Calculated properties

According to r²SCAN + SOC, electron carriers in tetragonal K₂UGeO₆ (space group No. 84) (remark: The electrons are so heavy that they may hop rather than move in bands, which the calculation assumes) has a Seebeck coefficient at 300 K (doping 1e+18 per cm³) of -793 μV/K, a Seebeck coefficient at 300 K (doping 1e+19 per cm³) of -595 μV/K, a Seebeck coefficient at 300 K (doping 1e+20 per cm³) of -396 μV/K and a Seebeck coefficient at 300 K (doping 1e+21 per cm³) of -191 μV/K.